First-principles data

Q: What does RPBE//rev-vdW-DF2 give for the reaction CN* → C* + N* on Al/Ir-terminated IrAl(110)?
A: The reaction barrier measured from the adsorbed reactant is 2.69 eV.

Q: What does RPBE//rev-vdW-DF2 give for the reaction Ni(EtCp)* → Ni(cyclo[C(CHCH3)CHCHCHCH])* + H* on Ni-terminated δ-Ni2Si(100) (axes b < a < c) (remark: the barrier may be too low, as DFT didn't follow the whole path)?
A: The reaction barrier measured from the adsorbed reactant is 0.32 eV.

Task: estimate the optB88-vdW//rev-vdW-DF2 result for CH3NH2* → CH3* + NH2* on the Si-terminated (10-11) surface of hexagonal MoSi2 (remark: the same calculation in rev-vdW-DF2 missed its lab check).
Answer: reaction barrier measured from the adsorbed reactant 2.07 eV and apparent activation energy relative to the gas-phase reactant 0.81 eV

Q: What does r²SCAN+rVV10//rev-vdW-DF2 give for the reaction SiCl2F* → SiCl2* + F* on Si-terminated TaSi2(10-12) (remark: the same calculation in rev-vdW-DF2 missed its lab check; the saddle has no imaginary mode on a rigid slab; the top lies below the separated reactants or products)?
A: The reaction barrier measured from the adsorbed reactant is 0.24 eV.

Task: estimate the RPBE//rev-vdW-DF2 result for the reaction ZnCl2* → ZnCl* + Cl* on Rh(111).
Answer: reaction barrier measured from the adsorbed reactant 0.25 eV and apparent activation energy relative to the gas-phase reactant -0.48 eV

Q: What does r²SCAN+rVV10//rev-vdW-DF2 give for the reaction CH2OH* → CHOH* + H* on Al/Ni-terminated NiAl(110) (remark: the same calculation in rev-vdW-DF2 missed its lab check)?
A: The reaction barrier measured from the adsorbed reactant is 0.74 eV.

Task: estimate the RPBE//rev-vdW-DF2 result for the H-transfer step from adsorbed C2H2 to the Ru(10-11) surface, C2H2* → CHC* + H*.
Answer: reaction barrier measured from the adsorbed reactant 0.61 eV and apparent activation energy relative to the gas-phase reactant -2.01 eV

Q: What does RPBE//rev-vdW-DF2 give for the Cl-transfer step from adsorbed MoOCl4 to the Mo(321) surface, MoOCl4* → MoOCl3* + Cl* (remark: it probably has a faster way to split; further bonds break past the saddle)?
A: The reaction barrier measured from the adsorbed reactant is 0.05 eV and the apparent activation energy relative to the gas-phase reactant is -4.60 eV.